DFT results

compound & space group & system & method & remark & mean atomic volume [Å³/atom] \\
\hline
ordered HgS$_{0.5}$Te$_{0.5}$ & P3m1, trigonal & - & DFT-PBEsol & doubtful & 30.0 \\
CdI2-type HfSe$_{2}$ & - & (0001) biaxial strain, ε = -1.5% & PBE+D3(BJ) & - & 23.6 \\